Simulation summary

SevenNet-0 (machine-learned potential) predicts that Sc<sub>5</sub>InO<sub>9</sub> (space group Cm) has an arithmetic mean of the Voigt and Reuss shear moduli of 55.66 GPa, a VRH Young's modulus of 146.5 GPa, a maximum zone-centre vibrational frequency of the computational cell of 660.5 cm-1, a mixing enthalpy with respect to C2/m In<sub>2</sub>O<sub>3</sub> and C2/m Sc<sub>2</sub>O<sub>3</sub> of 11.59 meV per atom, a Poisson's ratio (Hill) of 0.316 and a v<sub>L</sub> (polycrystal) of 6.713 km/s. DFT-PBEsol predicts that Al2PAs (space group Pmn21) has a bulk modulus K of 79 GPa. DFT-PBE gives the (10-10) dhcp Al surface (7.4 Å film) an avg. NN distance r<sub>NN</sub> of 2.836 angstrom, an extent of the slab's atomic coordinates along the surface normal of 6.558 angstrom and a shortest interatomic distance d<sub>min</sub> of 2.826 angstrom. MACE-MPA-0 (machine-learned potential) predicts that GaBAs<sub>2</sub> (space group P3m1) has a V/N of 18.7 Å3/atom. MACE-MPA-0 (machine-learned potential) predicts that an oxygen atom occupying a nitrogen lattice site (O<sub>N</sub>) (site 6 of 8) in Ge<sub>3</sub>Si<sub>3</sub>N<sub>8</sub> (space group Pm) (1 in 16) has a ΔE<sub>sub</sub> of -1.81 eV. r2SCAN0+D4 gives Li2FCl (space group P3m1) a calculated band gap E<sub>g</sub> of 7.68 eV. DFT (LDA) gives the (0001) ilmenite-type LiNbO<sub>3</sub> surface (18.5 Å film) an avg. NN distance r<sub>NN</sub> of 1.914 angstrom, an extent of the slab's atomic coordinates along the surface normal of 16.83 angstrom and a shortest interatomic distance d<sub>min</sub> of 1.877 angstrom. DFT-PBEsol gives Na<sub>4</sub>Mg<sub>2</sub>Se<sub>3</sub>S (space group Fmm2) a mean bond length at the S site for 6-fold coordination of 2.687 angstrom. DFT-r2SCAN gives the (11-20) surface of In3NPSb (space group P3m1) (6.1 Å film) an ionization energy of 4.80 eV. PBE+D3(BJ) gives an atomically thin sheet of Ga<sub>2</sub>SeS (space group R3m) (2 layers) a cleaving energy of 0.31 J/m^2. PET-OMat-S+D3(BJ) (machine-learned potential) predicts that an antimony atom occupying a molybdenum lattice site (Sb<sub>Mo</sub>) (site 1 of 3) in WMo<sub>3</sub>S<sub>4</sub>Se<sub>4</sub> (space group P3m1) (1 in 9) has a ΔE<sub>sub</sub> of 4.69 eV. DFT-PBE predicts that tetragonal ZrO<sub>2</sub> has an enthalpy of formation of -3.47 eV atom⁻¹. Measurements on ZrO2 (baddeleyite, P21/c) find a formation enthalpy of -1100.6 kJ/mol (298 K). DFT-r2SCAN predicts that Nb<sub>2</sub>AsP (space group Pc) has a V/N of 16.8 Å3/atom. DFT-PBEsol gives a (0001)-oriented film of CrSn<sub>2</sub> (about 10 Å thick, with Mo for the outermost Cr) an electron work function of 4.32 eV. HSE06@PBE predicts that a (110)-oriented film of SrF<sub>2</sub> (about 8 Å thick, with Pb for the outermost Sr) has a calculated smallest valence-to-conduction band gap at the same k-point of 6.573 eV. DFT-PBEsol predicts that the (11-20) ZrWC<sub>2</sub> surface (space group P-6m2) (7.6 Å film) has a γ<sub>surf</sub> of 2.73 J/m^2. revTPSS gives a (110)-oriented film of HgTe (about 12 Å thick, with Se for the outermost Te) an EA of 4.75 eV. DFT-PBEsol predicts that the (11-20) CoAg<sub>2</sub>Sn<sub>2</sub> surface (space group P-6m2) (4.4 Å film) has an avg. NN distance r<sub>NN</sub> of 2.642 angstrom, an extent of the slab's atomic coordinates along the surface normal of 2.555 angstrom and a shortest interatomic distance d<sub>min</sub> of 2.545 angstrom. DFT (LDA) predicts that SnO (space group Pmn2<sub>1</sub>) has a calculated band gap E<sub>g</sub> of 1.36 eV. Experiment gives SnO (P4/nmm) a band gap of 0.7 eV. PET-MAD-S 1.6 (machine-learned potential) gives NaAgSc<sub>2</sub>Se<sub>4</sub> (space group P4/mmm) an enthalpy of formation of -1.41 eV atom⁻¹. DFT-PBEsol gives the (11-20) Cd<sub>2</sub>PCl surface (space group P3m1) (4.3 Å film) an avg. NN distance r<sub>NN</sub> of 2.454 angstrom, an extent of the slab's atomic coordinates along the surface normal of 3.142 angstrom and a shortest interatomic distance d<sub>min</sub> of 2.414 angstrom. DFT-PBEsol predicts that a bismuth atom occupying a silicon lattice site (Bi<sub>Si</sub>) (site 1 of 3) in 6H-SiC (1 in 24) (remark: doubtful) has a ΔE<sub>sub</sub> of 6.12 eV. r2SCAN+D3(BJ)-ATM predicts that Ta<sub>6</sub>C<sub>5</sub>Si (space group C2/m) has a DOS near E<sub>F</sub> (about ±0.4 eV) of 0.344 states/eV per atom. rVV10 predicts that neutral antisite carbon on the germanium sublattice (C<sub>Ge</sub>) (next to 4 C) in GeSiC (space group P3m1) (24-atom cell) has a DOS near E<sub>F</sub> (about ±0.4 eV) of 0.217 states/eV per atom. DFT-PBE gives the (001) surface of rock-salt ScN (space group Fm-3m) (6.8 Å film) a γ<sub>surf</sub> of 1.18 J/m^2. DFT-PBE gives a neutral hydrogen interstitial defect (H<sub>i</sub>) in HfZrS<sub>2</sub>Se<sub>2</sub> (space group Pm) (24-atom cell, from the pure elements) (remark: doubtful: it includes the strain energy of another functional's geometry) an E<sub>f</sub> of 0.84 eV. DFT-PBEsol gives a carbon atom occupying a nitrogen lattice site (C<sub>N</sub>) in cubic ZrN (25% C) a DOS near E<sub>F</sub> (about ±0.4 eV) of 0.287 states/eV per atom. DFT-r2SCAN gives the (0 1 0) IrCu<sub>5</sub>Al<sub>4</sub> surface (space group C2/m) (6.0 Å film) (remark: doubtful: it includes the strain energy of another functional's geometry) a γ<sub>surf</sub> of 1.50 J/m^2. PBE+D3(BJ) predicts that a 2D form of tetragonal barium tetrafluorostannate (space group P4/nmm) (1-layer-thick film) has an EA of 1.41 eV. DFT-PBEsol predicts that the (11-20) CdZnS<sub>2</sub> surface (space group R3m) (4.0 Å film) has a calculated smallest valence-to-conduction band gap at the same k-point of 2.372 eV. SCAN gives CdPb<sub>3</sub>Se<sub>4</sub> (space group Pm-3m) (remark: doubtful) a DOS near E<sub>F</sub> (about ±0.4 eV) of 0.095 states/eV per atom. DFT-r2SCAN gives TiGeO<sub>4</sub> (space group P6<sub>3</sub>mc) (remark: doubtful: it includes the strain energy of another functional's geometry) a mixing enthalpy with respect to P63/mmc TiO<sub>2</sub> and P63/mmc GeO<sub>2</sub> of -54.02 meV per atom.